Calculations on Sr3Ni2Ga9 in Immm with DFT (r2SCAN) yield a number of electrons in occupied 3d states per Ni atom of 8.9, an occupied Ni 3d band center relative to the Fermi level of -1.86 eV, a number of electrons in occupied 4s states per Ga atom of 1.2, an occupied Ga 4s band center relative to the Fermi level of -6.46 eV, a number of electrons in occupied 4p states per Ga atom of 2.3 and an occupied Ga 4p band center relative to the Fermi level of -3.11 eV.

Calculations on RbCeSiS4 in P21, No. 4 with r2SCAN+rVV10 yield a number of electrons in occupied 4p states per Rb atom of 6.0, an occupied Rb 4p band centre relative to the VBM of -11.34 eV, a number of electrons in occupied 5d states per Ce atom of 1.7, a number of electrons in occupied 4f states per Ce atom of 1.2, an occupied Ce 4f band centre relative to the VBM of -0.30 eV and a number of electrons in occupied 3p states per Si atom of 2.2.

With DFT (r2SCAN), we obtain for La11Co4Ge6 in C2/m, No. 12 a number of electrons in occupied 5d states per La atom of 2.1, an occupied La 5d band center relative to the Fermi level of -1.69 eV, a number of electrons in occupied 4f states per La atom of 0.2, an occupied La 4f band center relative to the Fermi level of -1.21 eV, a number of electrons in occupied 3d states per Co atom of 7.8 and an occupied Co 3d band center relative to the Fermi level of -2.02 eV.

With DFT (r2SCAN), we obtain for La3MgIn in C2/m, No. 12 a number of electrons in occupied 5d states per La atom of 2.4, an occupied La 5d band center relative to the Fermi level of -1.10 eV, a number of electrons in occupied 4f states per La atom of 0.1, an occupied La 4f band center relative to the Fermi level of -0.71 eV, a number of electrons in occupied 5s states per In atom of 1.2 and an occupied In 5s band center relative to the Fermi level of -5.47 eV.

With DFT (r2SCAN), we obtain for ScPt2In7 in I4/mmm, No. 139 a number of electrons in occupied 3d states per Sc atom of 1.9, an occupied Sc 3d band center relative to the Fermi level of -1.39 eV, a number of electrons in occupied 5d states per Pt atom of 9.1, an occupied Pt 5d band center relative to the Fermi level of -3.47 eV, a number of electrons in occupied 5s states per In atom of 1.1 and an occupied In 5s band center relative to the Fermi level of -5.61 eV.

With DFT (r2SCAN), we obtain for Ca2Rh4AuSb3 in P-4m2, No. 115 a number of electrons in occupied 5p states per Sb atom of 3.5 and an occupied Sb 5p band center relative to the Fermi level of -3.95 eV.

With r2SCAN+U, we obtain for RbCo2F6 in C2/m a number of electrons in occupied 4p states per Rb atom of 6.0, an occupied Rb 4p band centre relative to the VBM of -8.63 eV, a number of electrons in occupied 3d states per Co atom of 6.9, an occupied Co 3d band centre relative to the VBM of -4.16 eV, a number of electrons in occupied 2p states per F atom of 5.7 and an occupied F 2p band centre relative to the VBM of -3.93 eV.

Calculations on LaPt2GaAl in P4/nmm, No. 129 with DFT (r2SCAN) yield a number of electrons in occupied 4s states per Ga atom of 1.2, an occupied Ga 4s band center relative to the Fermi level of -6.96 eV, a number of electrons in occupied 4p states per Ga atom of 2.2, an occupied Ga 4p band center relative to the Fermi level of -3.29 eV, a number of electrons in occupied 3p states per Al atom of 2.1 and an occupied Al 3p band center relative to the Fermi level of -3.33 eV.